First-principles data

[r2SCAN+rVV10] H/Si(001)-(2×1) surface, neutral Pb atom on Si's site, A_cell = 2.36 nm²: mean length of the Pb atom's bonds to the host (in the sixth atomic layer) = 2.57 Å, mean length of the Pb atom's bonds to the host (in the ninth atomic layer) = 2.57 Å